Crystal  Symmetry  System  Method  Remark  E − E(Pm order, 46% unlike pairs) [meV atom⁻¹]
Al$_4$AsPSb$_2$  Pmm2, No. 25  Pm ordered phase, 62% dissimilar pairs  DFT (LDA)  doubtful: it includes the strain energy of another functional's geometry  17.27
Cd$_8$Se$_3$Te$_5$  Pm, No. 6  Pm ordered phase, 50% dissimilar pairs  MACE-MPA-0 (machine-learned potential)  -  -3.040
ordered MgS$_{0.25}$Se$_{0.25}$Te$_{0.5}$  Cm  -  PBEsol+D3(BJ)  doubtful: it includes the strain energy of another functional's geometry  -6.829
Cd$_4$AsPCl$_2$  P1, No. 1  -  LAK  doubtful: it includes the strain energy of another functional's geometry  -55.02
MgCdCu$_2$O$_4$  Pm, No. 6  Pm ordered phase, 62% dissimilar pairs  PET-OMat-S (machine-learned potential)  -  -0.723
In$_8$P$_3$As$_5$  Pm, No. 6  Pm ordered phase, 50% dissimilar pairs  DFT-r2SCAN  -  -1.568
Cd$_4$S$_2$TeSe  Amm2, No. 38  -  DFT-PBEsol  -  13.32